Computed values

compound; system; functional; result
clean Si(001)-2×1, strained by −3.0% in its plane; neutral C atom on Si's site, 2.22 nm² cell; r2SCAN+rVV10; mean length of the C atom's bonds to the host (in the ninth atomic layer) 1.98 Å
clean AlAs (110); neutral C atom on As's site, 1.36 nm² cell; r2SCAN+rVV10; "mean length of the C atom's bonds to the host (in the top atomic layer) 1.97 Å; mean length of the C atom's bonds to the host (in the second atomic layer) 1.99 Å; mean length of the C atom's bonds to the host (in the third atomic layer) 2.00 Å; mean length of the C atom's bonds to the host (in the fourth atomic layer) 2.01 Å; mean length of the C atom's bonds to the host (in the sixth atomic layer) 2.01 Å"